Simulation summary

| Formula | Space group | Case | Theory | Remark | Result |
|---|---|---|---|---|---|
| (100) InO$_{3}$Sc surface | C2/m | 5.8 Å film | DFT (PBE) | - | VBM depth below vacuum 6.53 eV |
| (11-20) AsGaInP surface | R3m | 10.4 Å film | DFT (PBE) | - | electron affinity 4.08 eV |
| InAlSe2 | Cm | Zn substituting for Al (site 3 of 3), 11.1% Zn | PBE+D3(BJ) | doubtful | net μ$_{spin}$ per cell 0.341 Bohr magnetons; maximum site-projected spin moment 0.026 Bohr magnetons |
| NiPt$_{3}$S$_{4}$ | Pmmm | - | SevenNet-0 (machine-learned potential) | - | shear modulus (VRH average) 21.05 GPa; isotropic Young's modulus in the Voigt–Reuss–Hill (VRH) scheme 59.55 GPa; Poisson's ratio (Hill) 0.414; speed of sound (longitudinal, polycrystalline) 4.061 km s⁻¹; aggregate shear-wave velocity V$_{S}$ 1.554 km s⁻¹; θ$_{D}$^el 198.8 K |
| GeSi5N8 | Pm | neutral N interstitial, 42-atom cell | HSE06@PBE | - | theoretical gap between the highest occupied and lowest unoccupied levels 2.441 eV; net μ$_{spin}$ per cell 1 Bohr magnetons; maximum site-projected spin moment 0.162 Bohr magnetons |
| LuO$_{6}$ScY$_{2}$ | R3 | substitutional Cd impurity at the Y site (CdY) (site 2 of 2), 1 in 8 | DFT (PBE) | - | a 5.657 Å; unit cell dimension c 14.78 Å; average nearest-neighbor distance at the 6-coordinate dopant site 2.364 Å; per-atom volume change ΔV/V$_{0}$ 0.049 % |
| C$_{4}$N$_{2}$Ta$_{3}$Ti$_{3}$ | P4mm | neutral C monovacancy (VC) (site 3 of 4), 48-atom cell, from the pure elements | DFT-LDA | doubtful: it includes the strain energy of another functional's geometry | formation energy E$_{f}$ 1.15 eV |
| MoFe2B4 | Immm | (001) surface, 18.8 Å film | DFT-LDA | - | work function 4.77 eV |